PBE+D3(BJ) gives a sheet of Ti2S2Se (P-3m1, No. 164) (1-layer-thick film) (remark: doubtful) a N(E) within ~0.2 eV of E_F of 0.686 states/eV per atom. DFT-PBEsol gives CsCl-type cobalt aluminide a N(E) within ~0.2 eV of E_F of 0.373 states/eV per atom. DFT-r2SCAN predicts that the (111) surface of L12 PtNi3 (Pm-3m) (8.4 Å film) has a N(E) within ~0.2 eV of E_F of 0.947 states/eV per atom, a spin polarization P close to the Fermi level of -74.60 % and a largest atomic spin magnetic moment of 0.972 Bohr magnetons. optB88-vdW predicts that the (001) surface of ScAg2 (I4/mmm) (4.5 Å film) has a N(E) within ~0.2 eV of E_F of 0.831 states/eV per atom. DFT-PBE gives the (11-20) surface plane of AgIn (P-6m2, No. 187) (d_slab = 4.9 Å) a N(E) within ~0.2 eV of E_F of 0.574 states/eV per atom. DFT-PBEsol gives the (100) surface plane of CoCu (C2/m, No. 12) (d_slab = 10.1 Å) a N(E) within ~0.2 eV of E_F of 0.959 states/eV per atom, a spin polarization P close to the Fermi level of -64.20 % and a largest atomic spin magnetic moment of 1.648 Bohr magnetons. DFT-r2SCAN gives RuIr (P4/mmm, No. 123) a N(E) within ~0.2 eV of E_F of 0.854 states/eV per atom and a ⟨v_F⟩ of 7.207 10⁵ m/s. DFT-r2SCAN gives the (001) surface plane of ZrSi2-type hafnium disilicide (d_slab = 9.1 Å) a N(E) within ~0.2 eV of E_F of 0.270 states/eV per atom. PW91 gives BaCuP (P63/mmc, No. 194) a N(E) within ~0.2 eV of E_F of 0.149 states/eV per atom. DFT-PBE predicts that ordered Hf0.5Ti0.5N (P4/mmm, No. 123) has a N(E) within ~0.2 eV of E_F of 0.424 states/eV per atom and a ⟨v_F⟩ of 7.130 10⁵ m/s. DFT-PBE predicts that the (010) surface plane of ordered Zr1.5Ti0.5N (Amm2, No. 38) (d_slab = 15.4 Å) has a N(E) within ~0.2 eV of E_F of 0.778 states/eV per atom. DFT-PBEsol gives the (001) surface plane of tetragonal cesium superoxide (d_slab = 14.3 Å) a N(E) within ~0.2 eV of E_F of 2.172 states/eV per atom. DFT-PBE predicts that VS2 (P42/mnm) has a N(E) within ~0.2 eV of E_F of 0.781 states/eV per atom. DFT-r2SCAN predicts that the (110) surface plane of TaW (Cmme, No. 67) (d_slab = 6.6 Å) has a N(E) within ~0.2 eV of E_F of 1.106 states/eV per atom. DFT (LDA) predicts that the (110) surface of TiWSi4 (F222) (6.0 Å film) has a N(E) within ~0.2 eV of E_F of 0.632 states/eV per atom. DFT-PBE gives the (0001) surface plane of NbW4 (R-3m, No. 166) (d_slab = 4.6 Å) a N(E) within ~0.2 eV of E_F of 1.137 states/eV per atom. PBE+D3(BJ) predicts that a sheet of HfNbS4 (P2/m, No. 10) (2-layer) (remark: doubtful) has a N(E) within ~0.2 eV of E_F of 0.407 states/eV per atom. DFT (LDA) gives a (010) film of ordered TiSi0.5Ge0.5 (around 7 Å in thickness, indices relative to the ordered structure's axes) a N(E) within ~0.2 eV of E_F of 0.756 states/eV per atom. DFT-PBE predicts that the (101) surface plane of B11 TiCu (d_slab = 11.1 Å) has a N(E) within ~0.2 eV of E_F of 0.900 states/eV per atom. DFT-PBEsol predicts that the (11-20) surface plane of CoAg (P-6m2, No. 187) (d_slab = 9.3 Å) has a N(E) within ~0.2 eV of E_F of 1.193 states/eV per atom, a spin polarization P close to the Fermi level of -70.51 % and a largest atomic spin magnetic moment of 1.857 Bohr magnetons. DFT-r2SCAN predicts that the (111) surface plane of L12-ordered Au3Ag (d_slab = 9.4 Å) (remark: doubtful) has a N(E) within ~0.2 eV of E_F of 0.240 states/eV per atom. r²SCAN+rVV10 predicts that the (10-10) surface plane of δ′-niobium nitride (d_slab = 12.8 Å) has a N(E) within ~0.2 eV of E_F of 0.347 states/eV per atom. DFT-PBE predicts that the (010) surface plane of PtPdGe2 (Pmn21, No. 31) (d_slab = 5.8 Å) has a N(E) within ~0.2 eV of E_F of 0.575 states/eV per atom. DFT-PBEsol predicts that the (010) surface of Cu2Al3 (C2/m) (4.4 Å film) has a N(E) within ~0.2 eV of E_F of 0.409 states/eV per atom. DFT-PBE predicts that a (100) film of CoNiSi4 (about 8 Å thick ({110} on the underlying cubic axes), with Pt for the outermost Co) has a N(E) within ~0.2 eV of E_F of 0.148 states/eV per atom. DFT-PBE gives the (11-20) surface of Zr4C3N (R-3m) (6.6 Å film) a N(E) within ~0.2 eV of E_F of 0.365 states/eV per atom. DFT (LDA) predicts that the (110) surface plane of L10 NiFe (P4/mmm, No. 123) (d_slab = 7.0 Å) has a N(E) within ~0.2 eV of E_F of 1.050 states/eV per atom, a spin polarization P close to the Fermi level of -58.09 % and a largest atomic spin magnetic moment of 2.851 Bohr magnetons. DFT-PBE predicts that the (110) surface plane of ordered Hf0.5Ti0.5Si2 (F222, No. 22) (d_slab = 4.3 Å) has a N(E) within ~0.2 eV of E_F of 0.495 states/eV per atom. PW91 gives TiNbN2 (P-6m2, No. 187) a N(E) within ~0.2 eV of E_F of 0.474 states/eV per atom and a ⟨v_F⟩ of 3.579 10⁵ m/s. PBE+D3(BJ) predicts that the (110) surface plane of half-Heusler MgCuBi (F-43m, No. 216) (d_slab = 9.0 Å) has a N(E) within ~0.2 eV of E_F of 0.204 states/eV per atom. r²SCAN+SOC gives the (10-10) surface of Zr2NbC2N (P-3m1) (8.4 Å film) a N(E) within ~0.2 eV of E_F of 0.439 states/eV per atom. rev-vdW-DF2 gives 3R-TaS2 (R3m) a N(E) within ~0.2 eV of E_F of 0.779 states/eV per atom and a ⟨v_F⟩ of 2.610 10⁵ m/s.